DFT-HSE06 run on KCd2InSe4 in I-42m (remark: doubtful: it relaxed to a cell whose proportions differ from the given one's by over 8%) finished: V/N = 31.7 Å3/atom
r²SCAN+SOC run on tetragonal WPt₈ in I4/mmm finished: V/N = 15.3 Å3/atom
DFT-PBEsol run on orthorhombic ordered Mg₀.₅Zn₀.₅Te in Pmc2₁, biaxially strained by -1.2% in the (100) plane finished: V/N = 30.2 Å3/atom
GFN1-xTB (tight binding) run on Rh7Ga in Fm-3m finished: V/N = 13.6 Å3/atom